First-principles data

alpha-Al₂O₃, Ru interstitial, charge -1, spin 1/2, about C1 symmetry, nucleus: O with 3 Al at 1.80 to 1.97 Å, 2.77 Å from the atom with the most spin by DFT-HSE06 (remark: this charge is never the stable one) → isotropic part of the ¹⁷O hyperfine tensor -84.0 MHz, anisotropic part b of the ¹⁷O hyperfine interaction (A∥ = a_iso + 2b) -7.79 MHz, ¹⁷O nuclear quadrupole coupling e²Qq/h 2.58 MHz, ηQ 0.40, local spin population from Voronoi analysis 0.069 electrons, PAW-sphere s spin population of the atom 0.009 electrons
o-HfO₂ (Pca2₁, #29), substitutional Y impurity at the Hf site complexed with a substitutional Ti impurity at the Hf site, charge 0, spin 1/2, about C1 symmetry, nucleus: O with 1 Ti at 1.88 Å, 1 Hf at 2.22 Å and 1 Y at 2.55 Å, 2.25 Å from the atom with the most spin by PBEsol on HSE06 geometries (remark: a lower, rearranged state exists; the electron may be partly the host's own) → isotropic part of the ¹⁷O hyperfine tensor -29.1 MHz, anisotropic part b of the ¹⁷O hyperfine interaction (A∥ = a_iso + 2b) -53.0 MHz, ¹⁷O nuclear quadrupole coupling e²Qq/h -4.87 MHz, local spin population from Voronoi analysis 0.350 electrons